First-principles data

crystal & symmetry & system & theory & remark & result \\
\hline
SrLa₂Au & P4mm, No. 99 & - & PBEsol+D3(BJ) & - & calculated VBM–CBM gap 0.00 eV \\
Be2Zn2STe3 & Pmm2 & - & HISS & - & calculated smallest direct gap 2.628 eV; directionally averaged hole effective mass (harmonic mean) 0.318 mₑ; arithmetic mean of the Voigt and Reuss shear moduli 36.39 GPa; aggregate Young's modulus Y (VRH) 91.65 GPa; Poisson's ratio (Voigt–Reuss–Hill average) 0.259; longitudinal wave velocity of the polycrystalline aggregate 4.692 km s⁻¹ \\
BaRuCoAs2 & I-4m2 & - & DFT-r2SCAN & - & resistivity ρ at 300 K 37.6 μΩ-cm \\
CdAlSbS & R3m, No. 160 & - & DFT-r2SCAN & - & incompressibility 56 GPa \\
GaAl₂BP₄ & P3m1, No. 156 & (0001) biaxial strain, ε = +0.5% & GFN1-xTB (tight binding) & - & V/N 19.5 A^3/atom \\
SnSiSe₄ & P-1, No. 2 & - & rVV10 & doubtful: it relaxed to a cell whose proportions differ from the given one's by over 8% & maximum zone-centre vibrational frequency of the computational cell 341.1 cm^-1 \\
In₃GaAl₂N₆ & P3m1, No. 156 & (0001) biaxial strain, ε = +2.4% & rev-vdW-DF2 & - & V/N 14.0 A^3/atom \\
Cs₂RuBr₂Cl₄ & I4/mmm, No. 139 & - & DFT-PBEsol & - & total magnetic moment per atom 0.22 μB per atom \\